According to r²SCAN, Sn4Ni5Co3V4 (space group P-43m) has a net magnetic moment of 0.83 μB/atom. According to PBEsol, MoTaCN (space group P-6) has a density of states within about 0.4 eV of the Fermi level of 0.181 states/eV per atom.